| compound | space group | theory | magnetization M [Bohr magnetons per atom] |
|---|---|---|---|
| ScTi2N3 | P63/mmc | r2SCAN | 0.0 |